Simulation summary

At the r²SCAN with a full core hole level, the O atom (of those within 4 Å) whose 1s level changes most at an O vacancy (charge 0) in amorphous ternary oxide containing indium and zinc in a mole ratio of 1 to 3 (remark: such values missed their lab check; a learned potential made the glass; most sites may ionize in a larger cell; some sites aren't minima in HSE06; some sites include a lasting rearrangement of the glass) shows a spectral centroid Ec of the O K-edge absorption over 528–548 eV at 1 eV broadening, calibrated using the measured ZnO peak and averaged over the 3 sites with 2 In + 2 Zn coordination of 538.64 eV, a spectral centroid Ec of the O K-edge absorption over 528–548 eV at 1 eV broadening, calibrated using the measured ZnO peak and averaged over the 4 sites with 3 In + 1 Zn coordination of 538.18 eV, a spectral centroid Ec of the O K-edge absorption over 528–548 eV at 1 eV broadening, calibrated using the measured ZnO peak and averaged over the 11 sites with 1 In + 3 Zn coordination of 538.48 eV, an O K-edge XAS centroid (528–548 eV, 1 eV broadening, calibrated to the measured ZnO peak, averaged over the 7 O sites bonded to 4 Zn) of 538.55 eV, an O K-edge XAS onset shift vs. the same atom without the defect (mean of 27 sites) of -0.24 eV and a minimum signed shift among 27 sites of the O K-edge NEXAFS onset from that of the same atom in the defect-free cell of -0.87 eV.